Simulation summary

According to DFT (PBEsol), neutral Ga on the Ag site (Ga_Ag) in Bi₃GaAg₃S₈ [No. 166] (supercell of 30 atoms) has a density of states within about 0.4 eV of the Fermi level of 0.138 states/eV per atom.

According to r2SCAN+rVV10, neutral Cu on the Rh site (Cu_Rh) in Cu₂Rh₃Y [No. 191] (supercell of 36 atoms) has a density of states within about 0.4 eV of the Fermi level of 0.826 states/eV per atom.

At the r2SCAN+rVV10 level, CdNaAs(110) surface [No. 216] (13.8 Å thin film) shows an ionization energy of 3.8 eV.

At the DFT (PBEsol) level, Ge substituting for Al in Hf6PtAl2 [P-62m] (1 in 6) shows a density of states within about 0.4 eV of the Fermi level of 0.814 states/eV per atom.

At the DFT-LDA level, a 2D slab of ReMoS₃Te [No. 6] (5-layer-thick film) (remark: doubtful) shows a work function of 4.1 eV.

At the HSE06 hybrid DFT level, Nb substituting for Hf (Nb_Hf) (6-fold site) in RhHf₂ [No. 227] (substitution level 1/16) shows a substitution energy of 0.7 eV.

According to MACE-MPA-0 (machine-learned potential), InZnRhIr [No. 215] has a bulk modulus of 165 GPa.

At the AM05 level, a neutral F vacancy (next to 1 Ca, 8 F, 1 Na and 2 Y) in NaCaYF6 [P3] (27-atom cell, from the pure elements) (remark: doubtful: it includes the strain energy of another functional's geometry) shows a formation energy of 6.7 eV.

According to r2SCAN meta-GGA, In₃CuAu₂Y₂Ca(110) surface [No. 38] (7.1 Å thin film) (remark: doubtful) has a density of states within about 0.2 eV of the Fermi level of 0.498 states/eV per atom.

At the r2SCAN meta-GGA level, VTi₂HfO₈(010) surface [No. 71] (9.8 Å thin film) shows a work function of 5.3 eV.

According to HSE06 hybrid DFT, SnCdNaKS₄ [No. 82] has a calculated band gap of 3.1 eV.

At the r2SCAN+D3(BJ) level, a 2D slab of ScSiSe₃ [No. 148] (2-layer-thick film) shows a cleavage energy of 0.3 J/m².

At the GAM level, Zn₄Ag(101) surface [No. 139] (8.2 Å thin film) shows a work function of 4.2 eV.

According to HSE06 hybrid DFT, ordered Mg₀.₈Zn₀.₂In [No. 2] has a density of states within about 0.4 eV of the Fermi level of 0.340 states/eV per atom.

According to optB88-vdW, Nb₃TaC₂N₂(11-20) surface [No. 187] (6.0 Å thin film) has a density of states within about 0.2 eV of the Fermi level of 0.580 states/eV per atom.

According to vdW-DF2, In substituting for Zn (In_Zn) (site 4 of 4) in Zn₄Mg₄S₅Se₃ [No. 156] (substitution level 1/12) has a calculated widest gap near the Fermi level of 1.410 eV and a calculated gap between filled and empty levels of 0.000 eV.

At the DFT-LDA level, NiSrSiN(100) surface [No. 129] (7.5 Å thin film) (remark: doubtful: it includes the strain energy of another functional's geometry) shows a surface energy of 1.4 J/m².

According to DD-RSH-CAM, Al substituting for In (Al_In) in InKO₂ [No. 166] (substitution level 1/7) has a calculated widest gap near the Fermi level of 5.370 eV and a calculated gap between filled and empty levels of 5.370 eV.

According to r2SCAN meta-GGA, As substituting for Se (As_Se) in α-InCuSe₂ (substitution level 1/16) has a lattice constant a of 5.785 Å, a lattice constant c of 11.72 Å, a mean distance from the doped site to its 4 nearest neighbours of 2.461 Å and a change in volume per atom of -0.214 %.

According to DFT (PBEsol), a neutral O monovacancy (v_O) (site 1 of 6) in VNbTa₂O₁₀ [No. 38] (supercell of 28 atoms) has a calculated gap between filled and empty levels of 0.000 eV.

According to HSE06 hybrid DFT, TiSiNbGe3 [C2] has a density of states within about 0.2 eV of the Fermi level of 0.255 states/eV per atom.

At the r2SCAN+SOC level, a neutral Ba monovacancy (V_Ba) (next to 2 Ag and 1 Rh) in Ag₂PtRhBa₈ [No. 10] (24-atom simulation cell, with respect to the elemental phases) (remark: doubtful: it includes the strain energy of another functional's geometry) shows a formation energy of 1.8 eV.

According to AM05, Ni₅Si [No. 65] has a magnetic moment of 0.1 μB per atom.

At the M05-2X level, a neutral S monovacancy (V_S) in ordered MoS₀.₅Se₁.₅ [No. 25] (supercell of 48 atoms) shows a calculated widest gap near the Fermi level of 2.957 eV and a calculated gap between filled and empty levels of 2.957 eV.